First-principles data

Q: What does DFT (r2SCAN) give for an O atom (bonded to 1 In and 3 Zn; 3.43 Å from the defect) at an O vacancy with one H 3.0 Å away (charge -1; as H on metal; the missing O was bonded to 1 Ga and 2 Zn; the metals nearest to the vacant site are Ga at 1.6 Å, Zn at 1.7 Å, Zn at 2.0 Å, Zn at 3.0 Å and Zn at 3.2 Å) in amorphous mixed oxide of indium, gallium and zinc in the atomic proportions 5:1:3 (remark: not checked against measurements; a learned potential made the glass; it may ionize in a larger cell; metals trap two of the electrons, and in HSE06 such forms are almost never as stable as charge +1; without the cell's charged background, about 0.2 eV higher per unit of positive charge; with the core hole its sign may differ)?
A: The initial-state contribution to the O 1s binding energy shift from the average over O atoms in the defect-free film is -0.28 eV and the initial-state O 1s core-level binding energy shift relative to the same atom in the defect-free structure is -0.12 eV.